Calculations on neutral V_In in ordered In0.25Ga0.75N in P3m1 (relative to the pure elements, supercell of 32 atoms) with DFT (LDA) (remark: doubtful: it includes the strain energy of another functional's geometry) yield an E_form of 6.15 eV. Calculations on the (11-20) surface of CoCu in P-6m2 (4.9 Å film) with DFT-PBEsol yield a surface energy σ of 2.31 J/m^2. Calculations on the (010) face of palladium platinum germanide (Pd2Pt4Ge3) in Amm2 (17.4 Å thick layer) with DFT (LDA) yield a surface energy σ of 1.75 J/m^2. With DFT (r2SCAN), we obtain for GaB2As3 in P3m1 a calculated width of the largest electronic gap close to E_F of 0.439 eV and a calculated HOMO-LUMO gap of 0.439 eV. Calculations on ordered Mg0.5Zn0.5S0.5Se0.5 in P3m1 with SevenNet-0 (machine-learned potential) yield a shear modulus (VRH average) of 21.17 GPa, a Young's modulus E in the Hill approximation of 56.16 GPa, a C11 of 83.88 GPa, a C12 of 40.92 GPa, a C13 of 36.40 GPa and a C33 of 89.47 GPa. Calculations on A15 Ta3Au with AM05 (remark: doubtful) yield an electronic density of states near the Fermi level (within about 0.4 eV) of 1.081 states/eV per atom. With MS2, we obtain for Ta_Re in cubic ReO3 in Pm-3m (dopant: Ta, 25%) an electronic density of states near the Fermi level (within about 0.4 eV) of 0.194 states/eV per atom. With DFT-PBE, we obtain for the (110) face of MgTiAgTl intermetallic in F-43m (12.0 Å thick layer) a ⟨d_NN⟩ of 2.863 Å, a slab thickness between the outermost nuclei of 10.58 Å and a smallest interatomic separation of 2.766 Å. With PBE+D3(BJ), we obtain for a sheet of portlandite (CaH2O2) (3L) an electron effective mass of 0.82 m_e. With PW91, we obtain for PtAu intermetallic in P4/mmm a ΔH_mix from the Fm-3m end members Pt and Au of 98.43 meV atom⁻¹. Calculations on neutral Al_Fe (site 1 of 2) in bismuth iron aluminum oxide (BiFe2AlO6) in R3 (simulation box of 40 atoms) with DFT-PBE yield an average nearest-neighbor outward relaxation at the defect site of -0.091 Å and a greatest distance moved by any host atom of 0.176 Å. With DFT-PBE, we obtain for a (110) film of AlP (about 12 Å thick, with N for the outermost P) an electron affinity (EA) of 4.21 eV. With DFT (LDA), we obtain for a sheet of Ge3H (Br substitution at the outermost H sites) (remark: doubtful: the k-points may have missed a band edge, or a crossing of bands) an electron affinity (EA) of 5.58 eV. With optB88-vdW, we obtain for neutral C_i in Zn3CS in R32 (relative to the pure elements, supercell of 30 atoms) (remark: doubtful: it includes the strain energy of another functional's geometry) an E_form of 1.67 eV. With DFT (LDA), we obtain for neutral V_N in HfNbCN in R3m (relative to the pure elements, supercell of 28 atoms) (remark: doubtful: it includes the strain energy of another functional's geometry) an E_form of 2.98 eV. With DFT-PBEsol, we obtain for the (10-10) surface of NbW2 in P-3m1 (3.9 Å film) an electronic density of states near the Fermi level (within about 0.2 eV) of 1.040 states/eV per atom.